DFT results

compound & theory & result \\
\hline
O/Hf(0001) (ε = -2%) & BEEF-vdW (Quantum ESPRESSO) & oxygen adsorption energy (θ = 1/4 ML) -5.81 eV; adsorption energy E_ads of the O added between 1/4 and 1/2 ML -5.67 eV; O adsorption energy (θ = 1/2 → 1 ML) -5.12 eV; work function at 1/4 ML relative to the clean surface -0.13 eV; ν(O–surface) at 1/4 ML coverage 437 cm⁻¹ \\
chemisorbed oxygen on Cu/Re(0001) capped with one monolayer of Re (+7% strain) & PET-MAD (a learned potential) & oxygen adsorption energy (θ = 1/4 ML) -6.23 eV; adsorption energy E_ads of the O added between 1/4 and 1/2 ML -4.98 eV; O adsorption energy (θ = 1/2 → 1 ML) -3.81 eV; ν(O–surface) at 1/4 ML coverage 381 cm⁻¹ \\